{"formula": "Cl substituting for Cu at the Σ5 (210)[001] symmetric tilt grain boundary in fcc Cu", "case": "one Cl atom per 0.14 nm² of boundary, pulled along its normal at 0 K with the lateral lattice held, 30-site bicrystal 3.6 Å across at its narrowest with boundaries 12 Å apart", "xc": "RPBE", "remark": "not checked against measurements; the boundary with Cl gave way in part first, so it may depend much on the loading steps", "relative difference in ideal tensile strength (segregated minus clean boundary) [%]": -28.0}